Computed values

| Compound | Space group | Functional | Enthalpy of formation [eV atom⁻¹] |
|---|---|---|---|
| NaNdSe2 | R-3m | GGA-PBE | -1.69 |